1. amorphous phase of In-Ga-Zn-O with 3:2:1 cation stoichiometry, Ga atom (bonded to 4 O at 1.80 to 1.93 Å), defect-free, quenched sample 1: LAK on r2SCAN geometries (remark: such values missed their lab check; a learned potential made the glass) nuclear quadrupole coupling constant C_Q of ⁷¹Ga 26.4 MHz
2. amorphous Ga2O3 (a-Ga2O3), O atom (neighbours Ga at 1.86 Å (which has 4 O), Ga at 1.89 Å (5 O), Ga at 1.94 Å (5 O)), defect-free, quenched sample 1, 1 eV broadening, energy scale calibrated to ZnO's measured peak: r2SCAN with a full core hole (remark: not checked against measurements; a learned potential made the glass) O K-edge absorption cross section at the 1st of 3 peaks 1.38 Mb, cross section at the 2nd of 3 maxima in the O K-edge NEXAFS 1.15 Mb, O K-edge absorption cross section at the 3rd of 3 peaks 0.48 Mb
3. cubic In2O3, Ge_In-F_i pair, in its lowest form at each charge: DFT (r2SCAN) (remark: not checked against measurements) relaxation volume ΔV_rel of the 0 charge state -4.6 Å^3, lowest (most negative or least positive) strain derivative of the formation energy among defect orientations, (001) biaxial tension, q = 0 34 meV/%, biaxial strain coefficient of the defect formation energy ((001) plane, tensile positive), highest value over all orientations, charge state 0 65 meV/%, minimum ∂E_form/∂ε over orientations, uniaxial tension along [110] with lateral relaxation, charge state 0 -32 meV/%, rate of change of the formation energy with uniaxial-stress tensile strain along [110], q = 0, highest value over orientations 59 meV/%
4. M-phase (P21/c) ZrO2 (-111) film with 5 layers of metal ions and vacuum on both sides, with 6 H2O taken up on each face per 44 Å² cell: r2SCAN+rVV10 (remark: not checked against measurements; some molecules are loosely bound and turn easily; sensitive to the arrangement of H; the k-mesh can miss a band edge) E_vac − E_VBM averaged over both surfaces 6.29 eV, depth of the conduction band minimum below the vacuum level, averaged over both faces 2.04 eV, calculated band gap Eg (counting any surface states) 4.25 eV
5. Si2=N• dangling bond near the Si3N4/polar GaN interfaces, 3.3 Å into the amorphous Si3N4 from interface 2, the N face, (000-1), of GaN against Si3N4, total charge 0, reaction: N• + H2 → N-H + H: RPBE (remark: one path at one site in one model; the released atom ends up bonded, not free; not checked against measurements) formation energy of the initial state from the neutral dangling bond and gas-phase H2 0.79 eV, reaction energy from isolated reactants to isolated products 0.62 eV
6. a-WO3 with 4.1 OH/nm² (W native oxide model), reaction O-[C5H13O2Si]* + Ru(EtCp)2 → O-Ru(EtCp)* + [C5H13O2Si]EtCp (Ru(EtCp)2 = bis(ethylcyclopentadienyl)ruthenium) at a full inhibitor layer of trimethoxy(propyl)silane (bound by Si(nPr)(OMe)3 + H* → SiC5H13O2* + CH4O; 2.0 per nm²), less one molecule per cell,, 1.46 nm² cell: optB88-vdW//r2SCAN+rVV10 (remark: not checked against measurements; from a constrained structure, not a true saddle; one patch of a glass that a learned potential made) apparent activation energy relative to the separated reactants 3.93 eV, energy barrier with respect to the adsorbed state 5.32 eV
7. ionizing collision of an electron with a free Nb(O)H2 molecule producing NbH2 + O⁺ + 2e: B2GP-PLYP-D3(BJ)//ωB97X-D3(BJ) (remark: not checked against measurements) thermochemical threshold Eth(0 K) 21.64 eV
8. breakdown of Al(CH3)Cl already adsorbed on molybdenum (110) into AlCl* and CH3*: RPBE//rev-vdW-DF2 (remark: a pose with a barely broken bond is lower) activation barrier relative to the adsorbed reactant 0.62 eV
9. the reactant complex of the gas-phase reaction Al(CH3CH(CH3)O)(CH3)2 + Si(O)(OSiH3)2 → Al(OSi(OSiH3)2(OCH(CH3)2))(CH3)2, singlet; second reactant: a molecular model of a silanone, which is an Si=O; surface modeled: silica: r2SCAN-D4//ωB97X-D3(BJ) (remark: not checked against measurements) enthalpy minus the summed enthalpies of the isolated reactants, all at 298 K -236.0 kJ mol⁻¹
10. an isolated pair of neutral Sc and Y atoms, lowest electronic state found, positive if the Y end is positive: scalar-relativistic r2SCAN μ(R = 0.6 Å) 1.99 D, μ(R = 0.7 Å) 2.37 D, μ(R = 0.8 Å) 1.74 D, μ(R = 0.9 Å) 0.92 D, μ(R = 1 Å) 0.21 D, μ(R = 1.1 Å) 0.11 D
11. amorphous HfF4, reaction Hf* + 4 F* + SiBr4(g) → Hf vacancy + HfF3Br(g) + SiFBr3(g) at a top Hf atom (originally bonded to 6 F), 1.39 nm² cell: HSE06-D3(BJ)//r2SCAN+rVV10 (remark: r2SCAN+rVV10 missed its lab check on which materials etch; one site of one small amorphous model) overall reaction energy per atom removed 2.43 eV
12. gas-phase reaction GaF3(py) → GaF3 + pyridine, py: pyridine: r2SCAN-D4//PBE0-D3(BJ) (remark: this method missed its lab check) ΔH_diss(298 K) of the bond 170.6 kJ mol⁻¹
13. β-Si3N4 [P63/m], interstitial Mg, charge +2: DFT (r2SCAN) (remark: rough, as an atom is too loosely held to be harmonic) on-site force constant of Mg along the softest direction 1.9 eV/Å², intermediate principal on-site spring constant k_mid of magnesium 6.9 eV/Å², on-site force constant of Mg along the stiffest direction 6.9 eV/Å²
14. methylated amorphous SiO2 (a model of SiOCH), with 2.8 Si-CH3 and 1.4 OH per nm², bis(diethylamino)silane adsorbed, 1.45 nm² cell: rev-vdW-DF2//r2SCAN+rVV10 (remark: not checked against measurements; one patch of a glass that a learned potential made; the slab may have a lower form) molecular E_ads, negative for exothermic adsorption -0.96 eV
15. Ir(111) (clean surface), C atom (in CH3; bonded to 3 H, and to Ir of the surface; one of 2 alike) of reacted GaMe3 (split into CH3Ga (on Ir) and 2 × CH3 (on Ir)), coverage 0.98 per nm²: RPBE ΔSCF on r2SCAN+rVV10 geometries (remark: not checked against measurements; other products may be lower) C 1s core-level shift (CLS) referenced to C with 3 H and one Ga as bonded neighbors in the free TMGa molecule, corrected by adding the work function of the adsorbate-free surface -1.41 eV
16. NH3 adsorbate on a bare silicon (100) substrate, p(2×2) buckled-dimer surface, coverage 0.85 per nm², intact: r2SCAN+rVV10 E_def(surface) 0.20 eV, E(adsorbate in adsorbed geometry) − E(relaxed free adsorbate) 0.01 eV, interaction energy of the deformed adsorbate and surface -1.85 eV, nonlocal correlation contribution to the adsorption energy (dispersion) -0.12 eV, adsorption-induced change in zero-point energy 0.13 eV, highest harmonic wavenumber of the adsorbate 3493 1/cm
17. PtGe [No. 62], glide by [100] on the (010) slip plane, between atomic planes 1.86 Å apart, axes b < a < c: RPBE on r2SCAN geometries (remark: not checked against measurements) γ_usf with in-plane atomic positions held fixed and relaxation along the plane normal 1361 mJ/m²
18. rhombohedral Sb2Te3 [R-3m], La on Sb's site: r2SCAN+rVV10 Q_Bader(La), q = 0 1.67 e
19. gas-phase reaction AsMe2F → AsMe2 + F: r2SCAN-D4//PBE0-D3(BJ) ΔH_diss(298 K) of the bond 449.3 kJ mol⁻¹
20. one Pt atom on free-standing pristine monolayer 1H-MoS2, at 2% biaxial tension, where it lands, in a periodic sheet of 81 atoms: r2SCAN+rVV10 ε_HOMO relative to E_vac on the atom's side -5.76 eV, ε_LUMO relative to E_vac on the atom's side -4.57 eV
21. bare Rh(111), reaction H2O → OH* + H* (dissociative adsorption), 0.99 nm² cell: transition-state theory on r2SCAN+rVV10 (remark: this method missed its lab check on barriers; r2SCAN+rVV10's magnetism here may be an artefact) log₁₀ of the rate of crossing the barrier from the gas, per free site, in s⁻¹, at p = 1 Torr and T = 100 °C 0.0, log₁₀ of the rate of crossing the barrier from the gas, per free site, in s⁻¹, at p = 1 Torr and T = 200 °C 0.6, log₁₀ of the rate of crossing the barrier from the gas, per free site, in s⁻¹, at p = 1 Torr and T = 300 °C 1.0, log₁₀ of the rate of crossing the barrier from the gas, per free site, in s⁻¹, at p = 1 Torr and T = 400 °C 1.3, log10[k(100 °C)/s⁻¹], starting from the adsorbed state 1.9, log10[k(200 °C)/s⁻¹], starting from the adsorbed state 4.1
22. bare Cu(111) slab, reaction HfCp(NMe2)3 → C11H22HfN3* + H* (by C-H scission; HfCp(NMe2)3 = (cyclopentadienyl)tris(dimethylamido)hafnium) at a full inhibitor layer of iodoethane (bound by EtI → C2H5* + I*; 2.7 per nm²), 1.48 nm² cell: optB88-vdW//r2SCAN+rVV10 (remark: not checked against measurements; a product has no bond to the surface, and might desorb; the inhibitors move aside, over an unknown barrier) reaction energy before product desorption, relative to the separated reactants -0.18 eV
23. hydroxyl-covered α-Al2O3(0001) surface bearing 15.3 bridging OH groups nm⁻², reaction O-H* + RuCp2 → O-Ru(C5H5)* + CpH (first ligand exchange), 1.37 nm² cell: r2SCAN+rVV10 (remark: not checked against measurements) E_ads of the unreacted molecule (negative = bound) -0.83 eV, energy change on going from the separated reactants to the separated products 1.69 eV, overall reaction energy at the best site found, separated reactants to separated products 1.46 eV, energy change from separated reactants to products still adsorbed on the surface 2.53 eV
24. β-MoB, r2SCAN structure, axes c < a < b: DFT (r2SCAN) ρ₀λ product along a (constant mean free path approximation) 9.14 ×10⁻¹⁶ Ω m², ρ₀λ product along b (constant mean free path approximation) 7.89 ×10⁻¹⁶ Ω m², ρλ along the c axis at constant λ 5.66 ×10⁻¹⁶ Ω m², product of bulk resistivity and electron mean free path ρ0λ (constant λ, conductivity averaged over directions) 7.27 ×10⁻¹⁶ Ω m²
25. TiN(111), with a full layer of O in the places of the next N, and H on one O in three, Sn atom (in C6H20N3Sn, which has no bond to the surface; bonded to 3 N) of reacted Sn(NMe2)4 (split into C6H20N3Sn (with H2 from the slab, with no bond to the surface) and C2H7N (with H from the slab, with no bond to the surface)), coverage 1.08 per nm²: RPBE ΔSCF on r2SCAN+rVV10 geometries (remark: its lab check passed, but had no case like this; an idealized termination; its calibration, in a metal, may not carry over; other products may be lower; the hole is probably overscreened in this small cell; a charge-transfer final state, so the main line may lie higher) Sn 3d5/2 binding energy (referenced to the Fermi level, calibrated to one measured line) 486.51 eV
26. Ti substituting for Al at the Σ3 (112)[1-10] symmetric tilt grain boundary in NiAl with the CsCl structure, one solute atom per 0.80 nm²: RPBE (remark: not checked against measurements) change in ideal work of separation per segregant atom, Rice-Wang thermodynamic model, segregant at its most favourable site on either fracture surface (negative if embrittling) -0.04 eV
27. amorphous phase of In-Ga-Zn-O with 4:1:1 cation stoichiometry, O atom (bonded to 1 In, 1 Ga and 1 Zn; 2.84 Å from the defect) at an O vacancy (charge +2; the missing O was bonded to 1 In, 1 Ga and 2 Zn; nearest metals In at 2.3 Å, Zn at 2.4 Å, Zn at 2.5 Å, Ga at 3.1 Å and Zn at 3.2 Å): DFT (r2SCAN) (remark: such values missed their lab check; a learned potential made the glass; includes a lasting rearrangement of the glass) ¹⁷O C_Q 4.11 MHz, quadrupolar asymmetry parameter ηQ 0.64
28. solid Ga(C5H10NOS)(Et)2 (C5H10NOS has SMILES CCN(CC)C(=O)[S-]), molecular crystal, space group P21/c, 4 formula units per primitive cell, hypothetical packing copied from the In analogue: r2SCAN-D4//rev-vdW-DF2 (remark: the same calculation in rev-vdW-DF2 missed its lab check on differences between like compounds) static sublimation energy without vibrational contributions 100.2 kJ mol⁻¹, estimated sublimation enthalpy ΔH_sub at 298 K (static ΔE_sub − 2RT) 95.2 kJ mol⁻¹, D4 contribution to ΔE_sub (static) 64.8 kJ mol⁻¹
29. w-AlN with 18.8% Ge and 6.25% compensating vacancies on the cation sublattice, stress-free, one quasi-random Al36Ge9N48 cell: r2SCAN+rVV10 mass per unit volume 3.786 g/cc, effective frequency of polar phonons polarized perpendicular to c 639 1/cm, effective frequency of polar phonons polarized along c 561 1/cm
30. gas-phase reaction Ti(NMe2)3(OMe) → TiH(NMe2)3 + HCHO: transition-state theory on r2SCAN-D4//PBE0-D3(BJ) (remark: not checked against measurements; the saddle lies below the separated products) log10(k∞/s⁻¹) at 200 °C -14.7, log10(k∞/s⁻¹) at 300 °C -9.9, log10(k∞/s⁻¹) at 400 °C -6.6
31. one V atom on free-standing graphene with a single C vacancy, where it lands, in a periodic sheet of 71 atoms: r2SCAN+rVV10 adatom-side work function 3.66 eV
32. the reaction SiCl2* → SiCl* + Cl* on Co/Si-terminated CoSi(100) precovered with 10.2 O per nm², 1.17 nm² cell: RPBE//rev-vdW-DF2 (remark: the layer has a lower arrangement that the search missed; the saddle has no imaginary mode on a rigid slab; the surface itself rearranges; the layer rearranges into a lower form than its reference; may include a further rebuilding of the surface) ETS relative to the gas-phase reactant -1.19 eV, transition-state energy relative to that on the clean surface, both referenced to the gas phase 0.17 eV